Computed values

VAl₃ [I4/mmm], D022 structure, in shear on (001) along [110], other stresses relaxed; r²SCAN (remark: run without spin, though a magnetic state lies lower at the highest stress); d(V–Al) of the most stretched bond at shear strain γ = 17.5% 3.026 angstrom